r²SCAN predicts that Nb₂AuAl [P4/mmm] has an interband ε2 (3 eV) of 15 and an interband ε2 (5 eV) of 7.5.

r²SCAN predicts that ThIrIn₅ [P4/mmm] has an interband ε2 (0.5 eV) of 43, an interband ε2 (0.75 eV) of 28, an interband ε2 (1 eV) of 22, an interband ε2 (1.25 eV) of 18, an interband ε2 (1.5 eV) of 18 and an interband ε2 (2 eV) of 24.

r²SCAN gives MgAg6Ga4 [P-6m2] an interband ε2 (0.5 eV) of 102, an interband ε2 (0.75 eV) of 69, an interband ε2 (1 eV) of 31, an interband ε2 (1.25 eV) of 19, an interband ε2 (1.5 eV) of 20 and an interband ε2 (2 eV) of 12.

r²SCAN gives TiRhGa₂ [Cmcm] an interband ε2 (0.5 eV) of 30, an interband ε2 (0.75 eV) of 31, an interband ε2 (1 eV) of 43, an interband ε2 (1.25 eV) of 35, an interband ε2 (1.5 eV) of 22 and an interband ε2 (2 eV) of 19.

r²SCAN predicts that Zr2PdGa3 [P63/mmc] has an interband ε2 (0.5 eV) of 59, an interband ε2 (0.75 eV) of 40, an interband ε2 (1 eV) of 35, an interband ε2 (1.25 eV) of 31, an interband ε2 (1.5 eV) of 22 and an interband ε2 (2 eV) of 18.

r²SCAN predicts that La₂Pd₂Pt [Immm] has an interband ε2 (0.5 eV) of 52, an interband ε2 (0.75 eV) of 23, an interband ε2 (1 eV) of 19, an interband ε2 (1.25 eV) of 19, an interband ε2 (1.5 eV) of 18 and an interband ε2 (2 eV) of 14.

r²SCAN predicts that ErAgPb [P6̄2m] has an interband ε2 (0.5 eV) of 22, an interband ε2 (0.75 eV) of 18, an interband ε2 (1 eV) of 22, an interband ε2 (1.25 eV) of 26, an interband ε2 (1.5 eV) of 26 and an interband ε2 (2 eV) of 21.

r²SCAN predicts that MgHf₃Mn₂ [P4/mmm] has an interband ε2 (0.5 eV) of 50, an interband ε2 (0.75 eV) of 46, an interband ε2 (1 eV) of 29, an interband ε2 (1.25 eV) of 28, an interband ε2 (1.5 eV) of 23 and an interband ε2 (2 eV) of 29.

r²SCAN gives Sc6VBi2 [P-62m] an interband ε2 (0.5 eV) of 24, an interband ε2 (0.75 eV) of 22, an interband ε2 (1 eV) of 22, an interband ε2 (1.25 eV) of 23, an interband ε2 (1.5 eV) of 24 and an interband ε2 (2 eV) of 17.

r²SCAN gives Ca3AgZn [P21/m] an interband ε2 (0.5 eV) of 95, an interband ε2 (0.75 eV) of 48, an interband ε2 (1 eV) of 33, an interband ε2 (1.25 eV) of 18, an interband ε2 (1.5 eV) of 12 and an interband ε2 (2 eV) of 6.4.

r²SCAN predicts that Pd₆PtSi [R3̄] has an interband ε2 (0.5 eV) of 92, an interband ε2 (0.75 eV) of 65, an interband ε2 (1 eV) of 46, an interband ε2 (1.25 eV) of 34, an interband ε2 (1.5 eV) of 27 and an interband ε2 (2 eV) of 18.

r²SCAN gives inverse Heusler Mn₂NiGe an interband ε2 (3 eV) of 16 and an interband ε2 (5 eV) of 9.9.